GaP with 1×10¹⁷ cm⁻³ Cd at +0.32% strain; VASP (PBEsol) (remark: the next with an even envelope); splitting ΔE to the next level: 16.3 meV
GaP with 1×10¹³ cm⁻³ Mg at +0.4% strain; VASP (PBEsol) (remark: the next with an even envelope); splitting ΔE to the next level: 20.9 meV
+0.6%-strained Si containing 5×10¹⁶ B atoms/cm³; VASP (r²SCAN) (remark: the next with an even envelope); splitting ΔE to the next level: 24.8 meV
GaAs at strain ε = +0.315% (Zn content 2×10¹³ cm⁻³); VASP (r²SCAN) (remark: the next with an even envelope); splitting ΔE to the next level: 12.8 meV
Si with 3×10¹³ cm⁻³ Ga at +0.3% strain; VASP (r²SCAN) (remark: the next with an even envelope); splitting ΔE to the next level: 22.0 meV
GaAs at strain ε = +0.3% (Si content 1×10¹³ cm⁻³); VASP (PBEsol) (remark: the next with an even envelope); splitting ΔE to the next level: 9.90 meV
GaAs with 1.1×10¹⁵ cm⁻³ Ge at +0.27% strain; VASP (r²SCAN) (remark: the next with an even envelope); splitting ΔE to the next level: 11.1 meV
InP containing 1.2×10¹⁵ cadmium atoms per cm³ and subjected to +0.52% strain; VASP (PBEsol) (remark: the next with an even envelope); splitting ΔE to the next level: 21.4 meV